DFT results

r2SCAN meta-GGA predicts that Ca substituting for Na in NaCrF₆ (Fm3̄m) (1 in 4) has a lattice parameter a of 8.099 Å, an average distance from the dopant site to its 6 nearest neighbors of 2.230 Å and a change in average atomic volume of 1.349 %.
r²SCAN+SOC predicts that the (112̄0) surface of ZrNb₃C₃ (R3m) (4.7 Å film) has a mean density of states in a window of roughly ±0.2 eV centred on EF of 0.629 states/eV per atom.
DD-r²SCANH gives Sc₂GaF₉ (P3̄m1) a calculated Eg of 12.83 eV.
TM gives a neutral Ta monovacancy (site 2 of 3) in TiTa₅C₃ (R3) (36-atom cell) a mean density of states in a window of roughly ±0.4 eV centred on EF of 0.523 states/eV per atom.